DFT results

[BEEF-vdW] AuY4AsSe2 (Imma, No. 74): electronic DOS in a window of about ±0.4 eV centered on the Fermi energy = 0.742 states/eV per atom
[DFT-r2SCAN] Cu2Al9 (P21/c), +4.5% shear strain between [010] and [100]: electronic DOS in a window of about ±0.4 eV centered on the Fermi energy = 0.319 states/eV per atom, tangential stress = 1.524 GPa
[r2SCAN+SOC] ErPSe4 (I4_1/amd, No. 141): electronic DOS in a window of about ±0.4 eV centered on the Fermi energy = 0.475 states/eV per atom, largest local magnetic moment (spin contribution) = 2.676 μB, largest single-atom μ_orb (magnitude) = 2.546 μB
[BLYP] Si6CSn4Ge (P1, No. 1): electronic DOS in a window of about ±0.4 eV centered on the Fermi energy = 0.080 states/eV per atom
[DFT-PBEsol] ordered Ba0.5Sr0.5Co2P4 (P4/mmm, No. 123), +3% biaxial strain in the (001) plane, other dimensions held: electronic DOS in a window of about ±0.4 eV centered on the Fermi energy = 0.583 states/eV per atom, mean in-plane stress σ∥ (positive = tensile) = 7.160 GPa
[rev-vdW-DF2] RhSb3Se3S5 (Cm, No. 8): electronic DOS in a window of about ±0.4 eV centered on the Fermi energy = 0.399 states/eV per atom
[optB88-vdW] As8Te3 (R-3m, No. 166), -4.5% biaxial strain in the (0001) plane, other dimensions held: electronic DOS in a window of about ±0.4 eV centered on the Fermi energy = 0.244 states/eV per atom
[DFT-HSE06] CuCo2Ca2 (Immm, No. 71), spins up-up-down (remark: doubtful: the run may have ended in a false, metastable or unconverged electronic or spin state): electronic DOS in a window of about ±0.4 eV centered on the Fermi energy = 0.410 states/eV per atom, spin polarisation in the vicinity of the Fermi level = -9.16 %, largest local magnetic moment (spin contribution) = 2.000 μB, relative energy vs. the run started with all spins parallel = -147.0 meV per Co atom